| formula | space group | case | theory | remark | result |
|---|---|---|---|---|---|
| β-gallium(III) oxide | C2/m, no. 12 | H_i-Mg_Ga, most favourable atomic arrangement for each defect charge | HSEsol | not checked against measurements | charge-state transition level (+/0) referenced to the VBM 0.41 eV; pressure coefficient of the (+1/0) transition level relative to the valence band maximum -7 meV/GPa; pressure coefficient of the energy separation from the (+1/0) level up to the CBM 52 meV/GPa |
| S-substitutional Ge in freestanding ML 1T-HfS2 | - | - | r²SCAN+rVV10 + spin-orbit coupling | depends on the cell's size; such values missed their lab check | charge-state transition level (+/0) referenced to the VBM 1.10 eV; charge-state transition level (+/0) under the CBM 0.47 eV; (+1/0) charge transition level relative to the vacuum level -5.54 eV |
| cubic yttria | - | Ta_Y center, Wyckoff 24d, CN = 6 (O), d_avg = 2.28 Å | HSE06 | spin-orbit coupling matters here, and is left out; less sure for a partly filled d or f shell; a charge may not be stable; the host's gap may be too narrow | charge-state transition level (2+/+) referenced to the VBM 4.65 eV; charge-state transition level (2+/+) under the CBM 1.00 eV; charge-state transition level (+/0) referenced to the VBM 4.66 eV; charge-state transition level (+/0) under the CBM 0.99 eV |
| monoclinic ZrO2 | P21/c | Rh on Zr's site | DD-RSH-CAM | less sure for a partly filled d or f shell | charge-state transition level (2-/3-) referenced to the VBM 4.98 eV; charge-state transition level (2-/3-) under the CBM 1.31 eV |
| zinc-blende GaSb | F-43m | B on Sb's site | r²SCAN+rVV10 with HSE06 band edges + a hydrogenic model with r²SCAN's band mass | an unsure finite-size correction; spin-orbit coupling matters here, and is left out | charge-state transition level (0/-) referenced to the VBM 0.02 eV; charge-state transition level (0/-) under the CBM 0.86 eV; charge-state transition level (-/2-) referenced to the VBM 0.06 eV; charge-state transition level (-/2-) under the CBM 0.81 eV |
| monolayer puckered SnS (free-standing) containing C_S | - | - | rev-vdW-DF2 | such values missed their lab check | charge-state transition level (0/-) referenced to the VBM 0.95 eV; charge-state transition level (0/-) under the CBM 0.56 eV; (0/-1) charge transition level relative to the vacuum level -3.84 eV |
| monoclinic HfO2 | P21/c | C on O's site, on the O site with 3 Hf neighbours at a mean 2.08 Å, net spin 0 μB at charge +2 and 1 μB at charge +1, in a metastable form at charge +2 | r2SCAN | one charge is never the lowest (negative U); the spin is unsure; a lower electronic state was found; this method missed its lab check | charge-state transition level (2+/+) referenced to the VBM 1.92 eV; charge-state transition level (2+/+) under the CBM 2.67 eV |
| CH_Se defect in free-standing single-layer 2H-MoSe2 | - | - | HSE06 | such values missed their lab check | charge-state transition level (0/-) referenced to the VBM 0.49 eV; charge-state transition level (0/-) under the CBM 1.49 eV; (0/-1) charge transition level relative to the vacuum level -5.24 eV |